GeW2O6 (P42/mnm), temperature: 300
functional: Boltzmann equation in r²SCAN+U
average frequency-normalised phonon broadening at 300 K from r2SCAN+U Boltzmann transport calculations: 1.14 %
κ_C/(κ_P + κ_C) at T = 300 K (r2SCAN+U phonon BTE): 2.89 %

BaCu30O16 (C222), temperature: 300
functional: Boltzmann equation in r²SCAN+U
average frequency-normalised phonon broadening at 300 K from r2SCAN+U Boltzmann transport calculations: 4.35 %
κ_C/(κ_P + κ_C) at T = 300 K (r2SCAN+U phonon BTE): 44.10 %

MgNiO2 (R-3m), temperature: 300
functional: Boltzmann equation in r²SCAN+U
average frequency-normalised phonon broadening at 300 K from r2SCAN+U Boltzmann transport calculations: 1.07 %
κ_C/(κ_P + κ_C) at T = 300 K (r2SCAN+U phonon BTE): 0.99 %

MnTiO4 (Cmmm), temperature: 300
functional: Boltzmann equation in r²SCAN+U
average frequency-normalised phonon broadening at 300 K from r2SCAN+U Boltzmann transport calculations: 1.86 %
κ_C/(κ_P + κ_C) at T = 300 K (r2SCAN+U phonon BTE): 1.74 %